Simulation summary

Si dangling bond back-bonded to three Si atoms near the HfO2/Si(001) interface, 0.7 Å into the Si from interface 2, the lower (001) face of Si against HfO2, total charge 0, reaction: among the atoms of Si-H + HCl, a step that breaks Si-H, O-H and Hf-Cl and forms Si-Cl, Hf-Cl, Hf-H and H-H / HSE (remark: one path at one site in one model; a more direct path may be much lower; not checked against measurements) / transition-state energy relative to the isolated neutral passivated site and gas-phase HCl: 1.49 eV